Simulation summary

compound	case	functional	remark	result
Rh at an Ru site in a-Ru50Ta50	averaged over sites	PBEsol on r2SCAN geometries	not checked against measurements; a learned potential made the glass; only 2 sites gave a value	substitution energy relative to bulk Rh and bulk Ru -0.45 eV
B_Al in Al3Ta(110) (Al termination, depth 4.0 Å)	-	RPBE on rescaled rev-vdW-DF2 geometries	the same calculation in rev-vdW-DF2 missed its lab check on pure metals	B-on-Al defect formation energy E_f (chemical potentials: gas-phase BH3 − 3/2 H2 for B, elemental solid for Al) 0.61 eV
one Ti atom filling a single Sc vacancy 0.2 Å beneath the Al/Sc-terminated (111) facet of Al3Sc	-	BEEF-vdW on rescaled rev-vdW-DF2 geometries	the same calculation in rev-vdW-DF2 missed its lab check on pure metals	E_sub (Ti replacing Sc, solid Ti and Sc as references) 0.12 eV; E_seg (vs. equivalent site 4.9 Å deep, negative when this site is preferred) -0.14 eV
one I atom filling a single Si vacancy 3.3 Å beneath the Ni/Si-terminated (010) facet of NiSi	shortest axis b, longest axis c	BEEF-vdW on rescaled rev-vdW-DF2 geometries	the same calculation in rev-vdW-DF2 missed its lab check on pure metals	E_sub (I from HI(g) − ½H2(g), Si to Si(s)) 3.56 eV; E_seg (vs. equivalent site 5.0 Å deep, negative when this site is preferred) -0.11 eV
I_Rh in the outermost atomic layer of Rh(111)	I moves off-site on relaxation	RPBE on rescaled rev-vdW-DF2 geometries	the same calculation in rev-vdW-DF2 missed its lab check on pure metals	E_sub (I from HI(g) − ½H2(g), Rh to Rh(s)) -0.41 eV; E_seg (vs. equivalent site 4.3 Å deep, negative when this site is preferred) -3.22 eV
P in place of one Si atom 5.1 Å below the Si-terminated C49-TiSi2(021) surface	axes a < c < b	rev-vdW-DF2	this method missed its lab check on pure metals; the real surface would probably be partly covered by its own adatoms	P-on-Si defect formation energy E_f (chemical potentials: gas-phase PH3 − 3/2 H2 for P, elemental solid for Si) -0.44 eV
Al substituting for one Cu atom at a depth of 4.1 Å in Cu(111)	-	BEEF-vdW on rescaled rev-vdW-DF2 geometries	the same calculation in rev-vdW-DF2 missed its lab check on pure metals	E_sub (Al replacing Cu, solid Al and Cu as references) -0.68 eV
tungsten incorporated at one Si lattice site 4.4 Å beneath the Si-terminated (112) surface of MoSi2 (tetragonal)	-	BEEF-vdW on rescaled rev-vdW-DF2 geometries	the same calculation in rev-vdW-DF2 missed its lab check on pure metals	E_sub (W replacing Si, solid W and Si as references) 2.50 eV
Ge substituting for one Mo atom at a depth of 4.4 Å in Mo(110)	-	r2SCAN+rVV10 on rescaled rev-vdW-DF2 geometries	the same calculation in rev-vdW-DF2 missed its lab check on pure metals	E_sub (Ge replacing Mo, solid Ge and Mo as references) 0.00 eV
Zn substituting for one Al atom at a depth of 2.7 Å in Al-terminated γ-TiAl(110)	planes indexed using the cell with four atoms	r2SCAN+rVV10 on rescaled rev-vdW-DF2 geometries	the same calculation in rev-vdW-DF2 missed its lab check on pure metals; the slab may have a lower magnetic state	E_sub (Zn replacing Al, solid Zn and Al as references) 0.44 eV; E_seg (vs. equivalent site 5.5 Å deep, negative when this site is preferred) -0.01 eV
one W atom filling a single Ir vacancy 2.3 Å beneath the Al/Ir-terminated (110) facet of IrAl	-	RPBE on rescaled rev-vdW-DF2 geometries	the same calculation in rev-vdW-DF2 missed its lab check on pure metals	E_sub (W replacing Ir, solid W and Ir as references) 2.87 eV; E_seg (vs. equivalent site 4.4 Å deep, negative when this site is preferred) -0.08 eV
Ni in place of one Ru atom in the top plane of the stepped Ru(10-15) surface	-	r2SCAN+rVV10 on rescaled rev-vdW-DF2 geometries	the same calculation in rev-vdW-DF2 missed its lab check on pure metals	substitutional incorporation energy of Ni from its ferromagnetic elemental solid, with the displaced Ru placed in solid Ru -0.19 eV; E_seg (vs. equivalent site 3.9 Å deep, negative when this site is preferred) -0.62 eV